Calculated properties

1. CoAgSn2 in P-3m1: PET-OMat-S (machine-learned potential) (remark: without LO-TO splitting) highest optical phonon frequency at Γ 200 1/cm